{"formula": "low-density a-InGaZnO4 model with ρ = 4.75 g·cm⁻³", "case": "Zn atom (neighbours O at 1.91, 1.97 and 1.99 Å; nearest metal In at 3.00 Å; 1.96 Å from the defect) at an O vacancy holding one H (charge 0; as H on metal; the missing O was bonded to 1 In, 1 Ga and 1 Zn; nearest metals In at 1.8 Å, Zn at 2.0 Å, Ga at 2.3 Å, In at 3.7 Å and Zn at 4.1 Å)", "xc": "DFT (r2SCAN)", "remark": "a learned potential made the glass; this form is never the stable one in HSE06", "s-orbital spin population in the atom's PAW sphere [electrons]": 0.018, "p spin population ρ_p inside the atom's PAW sphere [electrons]": 0.025, "local d spin magnetization in the PAW sphere [electrons]": 0.009}